Formula, Symmetry, System, Method, Remark, Result
(001)-oriented ZnSr2O3 surface, C2/c, film thickness 11.8 Å, DFT-HSE06, -, ⟨dNN⟩ 2.096 Å; slab thickness d between the centres of the outermost atoms 10.94 Å; shortest interatomic distance d_min 1.897 Å
Sb2Se2Te, R-3m, "Pd(Sb) defect, on 1 of 14 sublattice sites", DD-RSH-CAM, -, largest atomic spin magnetic moment 0.787 μ_B
Hg3CdSe4, I-42m, "I(Se) defect, on 1 of 16 sublattice sites", DFT-HSE06, -, calculated HOMO-LUMO energy gap ΔEHL 0.000 eV
(11-20)-oriented YO surface, R-3m, film thickness 10.7 Å, DFT (LDA), -, work function φ 2.8 eV
Mo15Sr, R-3m, near configuration, PET-OMat-S (machine-learned potential), -, pair association energy (negative favors association) -0.792 eV
CoSr3C3PN2, Pm, -, DFT-HSE06, -, mean N NN distance 1.222 Å; mean P NN distance 1.693 Å
NbCoGe2, P4/nmm, -, HSE03, -, density of states within about 0.2 eV of the Fermi energy 0.351 states/eV per atom
AuPtCa2N, P4/mmm, "neutral V(N) defect, 30-atom supercell, referenced to the pure elements", DFT-HSE06, doubtful: it includes the strain energy of another functional's geometry, E_form 0.7 eV
Cs2MoF6, P-3m1, "Ba substituting for Cs, 1 in 6", DFT-PBEsol, doubtful: the cell's symmetry or starting geometry may have kept it from a lower structure, density of states within about 0.4 eV of the Fermi energy 0.430 states/eV per atom; DOS spin polarization near EF 100 %; largest atomic spin magnetic moment 1.416 μ_B
W3Nb5, P4/mmm, -, r²SCAN+SOC, -, volume per atom 17 A^3/atom
BaSrMn2O5, P4/mmm, "neutral O vacancy (site 1 of 2), 36-atom cell, from the pure elements", DFT-PBEsol, not the ground state, E_form 3.4 eV
(11-20)-oriented GaTl2LiF6 surface, P-3m1, film thickness 11.7 Å, DFT-PBEsol, -, E_surf 0.1 J/m2